Simulation summary

Boltzmann equation in r2SCAN run on chalcopyrite AgAlS2 (I-42d) finished: wave-like tunneling fraction of the lattice thermal conductivity at room temperature from the Boltzmann transport equation with r2SCAN = 14.80 %, κL,max/κL,min at room temperature (r2SCAN, BTE) = 1.10, lowest principal lattice thermal conductivity at room temperature from the phonon Boltzmann equation with r2SCAN force constants = 1.09 W/m·K, mean relative spectral width of the phonon modes at room temperature from Boltzmann transport theory at the r²SCAN level = 4.22 %, avg. lattice thermal conductivity (LTC) at room temperature with the r2SCAN meta-GGA = 1.16 W/m·K
r2SCAN+D4 run on Bi2Se2S (R-3m, rhombohedral) finished: κL along a at room temperature (BTE, r2SCAN) = 2.94 W/m·K, κL along b at room temperature (r2SCAN, phonon BTE) = 2.94 W/m·K, c-axis lattice thermal conductivity at room temperature from the Boltzmann transport equation with r2SCAN = 0.88 W/m·K, four-phonon contribution to the total scattering rate of heat-carrying phonons at room temperature (BTE, r2SCAN) = 8.0 %, Λ at κ_cum/κL = 0.5 (r2SCAN phonon BTE, 300 K) = 38.3 nm, average LTC at room temperature excluding isotope scattering, from r2SCAN Boltzmann transport calculations = 2.26 W/m·K